Calculated properties

PBE+D3(BJ) gives ordered InSe₀.₇₅S₀.₂₅ (space group P3m1, no. 156) an enthalpy of formation of -0.50 eV atom⁻¹.